Simulation summary

Compound	Theory	Height of Pd above the clean surface's top atoms [Å]	Displacement of Pd from the lattice site [Å]	Distance from Pd to the nearest Si [Å]	Bader charge of Pd [e]	Largest displacement of a host atom [Å]
Pd_Mo defect 1.2 Å beneath the Si-terminated hexagonal MoSi₂(101̄1) surface	rev-vdW-DF2	-1.27	0.12	2.51	-0.62	0.18